Calculated properties

When SrGa2O4 (space group P21/m) (on the lattice of SrIn2O4) is calculated with r²SCAN0, the theoretical smallest direct gap is 4.760 eV.

We ran DFT-HSE06 on SrCaGe2Se4 (space group P2/m) (-1.2% biaxial strain in the (001) plane) and found that its theoretical smallest direct gap is 2.021 eV.